DFT results

Task: estimate the HISS result for monoclinic Ca4Mg2Co3Rh [C2] (remark: doubtful).
Answer: alloy formation enthalpy from the Immm parent compounds Ca2MgRh2 and Ca2MgCo2 -37.24 meV atom⁻¹

Q: What does optB86b-vdW give for trigonal NiCu3Al2 [P3m1] (remark: doubtful: a missing or small moment may come from starting with too little spin, or none)?
A: The density of states N(E) averaged over approximately E_F ± 0.4 eV is 0.529 states/eV per atom.

Task: estimate the DFT (PBEsol) result for a neutral vacant Zr site (Va_Zr) in hexagonal Zr3PdAu2Zn3 [P-62m] (pure-element reservoirs, 27-atom supercell).
Answer: E_form 2.70 eV

Q: What does DFT (PBEsol) give for neutral antisite vanadium on the Li sublattice (next to 4 Li, 4 N and 2 V) in alpha-lithium nitridovanadate (supercell size: 48 atoms)?
A: The mean outward NN displacement Δr around the defect is 0.008 Å and the largest displacement of a host atom is 0.159 Å.

Q: What does r2SCAN meta-GGA give for the (100) surface of GaAlN2 [Pca21] (5.4 Å film)?
A: The electron affinity is 3.21 eV.

Task: estimate the TASK result for rhombohedral Rb2CdSnCl6(10-10) [R-3] (4.4 Å thin film).
Answer: computed E_g (direct) 5.478 eV

Task: estimate the r2SCAN meta-GGA result for tetragonal Sr2Pt4CuAl3 [P-4m2].
Answer: density of states N(E) averaged over approximately E_F ± 0.4 eV 0.425 states/eV per atom

Q: What does r2SCAN meta-GGA give for a neutral vacant In site (Va_In) (5-fold site) in rhombohedral Cd2In2O5 [R3m] (supercell size: 36 atoms)?
A: The mean outward NN displacement Δr around the defect is 0.333 Å and the largest displacement of a host atom is 1.244 Å.

Task: estimate the HSE06 hybrid DFT result for monoclinic ScBiS3(100) [P21/m] (18.3 Å thin film).
Answer: computed E_g (direct) 1.652 eV

Q: What does HISS give for wurtsalt ZnZrN2 [P3m1]?
A: The computed widest band gap in the vicinity of the Fermi level is 3.832 eV and the computed E_gap (HOMO-LUMO) is 3.832 eV.

Q: What does BEEF-vdW give for monoclinic HfZrNb2Se6Te2 [Pm]?
A: The density of states N(E) averaged over approximately E_F ± 0.4 eV is 0.524 states/eV per atom and the alloy formation enthalpy from the Pm parent compounds HfNbSe3Te and ZrNbSe3Te is 2.815 meV atom⁻¹.

Task: estimate the DFT-LDA result for orthorhombic FeBiO4 [Cmmm].
Answer: net magnetic moment μ 0.68 μ_B/atom

Q: What does r2SCAN meta-GGA give for Fr4SbAs5 [Cm]?
A: The formation energy is -0.52 eV/atom.

Q: What does r2SCAN meta-GGA give for trigonal CaAu2AgZn2 [P-3m1]?
A: The average volume per atom is 19.1 Å^3/atom.

Task: estimate the HSE06 hybrid DFT result for a neutral Zr-on-Ta antisite (site 1 of 3) in ZrTaC2 [P3m1] (36-atom cell).
Answer: density of states N(E) averaged over approximately E_F ± 0.4 eV 0.212 states/eV per atom

Q: What does DFT (PBEsol) give for orthorhombic Y3In2N5 [Immm]?
A: The formation energy is -1.02 eV/atom.

Task: estimate the r2SCAN+rVV10 result for monoclinic Fe3Pt6MnNi2 [C2/m] (remark: not the ground state).
Answer: computed E_gap 0.00 eV

Q: What does MS0 give for trigonal ZrGe2O6(10-11) [P-31m] (12.4 Å thin film)?
A: The computed E_g (direct) is 3.913 eV.

Q: What does HSE06 hybrid DFT give for monoclinic Rb2AgCl7(010) [C2/m] (10.3 Å thin film)?
A: The γ_surf is 0.10 J/m^2.

Task: estimate the HSE06 hybrid DFT result for tetragonal Ta2Cr(001) [I4/mmm] (4.8 Å thin film) (remark: doubtful: it includes the strain energy of another functional's geometry).
Answer: γ_surf 2.73 J/m^2

Q: What does DFT (PBEsol) give for the (010) surface of Hf2ZrCoCu2Al3 [Amm2] (5.6 Å film)?
A: The density of states N(E) averaged over approximately E_F ± 0.2 eV is 0.851 states/eV per atom.

Q: What does rev-vdW-DF2 give for a two-dimensional (2D) nanosheet of orthorhombic ZrSnS4 [Pmn21] (layer count 1) (remark: doubtful: the gap is so narrow that the bands may be inverted)?
A: The m_e* is 0.37 mₑ.

Q: What does DFT-LDA give for tetragonal Rh4Pt(101) [I4/m] (9.7 Å thin film)?
A: The density of states N(E) averaged over approximately E_F ± 0.2 eV is 1.614 states/eV per atom.

Q: What does r2SCAN+D4 give for neutral antisite Br on the Cl sublattice (Br_Cl) in tetragonal Cs2TeCl4Br2 [I4/mmm] (pure-element reservoirs, 36-atom supercell)?
A: The E_form is 0.26 eV.

Q: What does HSE06+D3 give for a two-dimensional (2D) nanosheet of monoclinic Pt4S3Se5 [Cm] (layer count 1)?
A: The energy of cleavage is 0.34 J/m^2.

Q: What does SevenNet-0 (machine-learned potential) give for Sc5BiSe4 [Immm]?
A: The average volume per atom is 22.1 Å^3/atom.

Task: estimate the MACE-MPA-0 (machine-learned potential) result for orthorhombic VWGeSi3(010) [Amm2] (4.5 Å thin film).
Answer: γ_surf 1.55 J/m^2

Task: estimate the r2SCAN meta-GGA result for Mg incorporated on the Sn sublattice (Mg_Sn) in hexagonal Ti2Sn [P63/mmc] (1 out of 12).
Answer: density of states N(E) averaged over approximately E_F ± 0.4 eV 0.825 states/eV per atom

Q: What does r2SCAN+D3(BJ) give for orthorhombic K2PdS2(100) [Immm] (5.4 Å thin film)?
A: The γ_surf is 1.09 J/m^2.

Task: estimate the r2SCAN meta-GGA result for a neutral Au vacancy (8-fold site) in MgAu6 [P4/mmm] (28-atom cell, Mg-rich).
Answer: E_form 0.63 eV

Task: estimate the PET-OMAD-S (machine-learned potential) result for Cl substituting for Se (site 1 of 2) in LaIr4Se8 [R-3m] (1 in 16).
Answer: substitution energy E_sub -0.29 eV

Q: What does vdW-DF3-opt2 give for the (11-20) facet of trigonal Li2PbF6 (lithium hexafluoroplumbate) [P-31m] (10.1 Å thin film)?
A: The VBM depth below vacuum is 8.04 eV.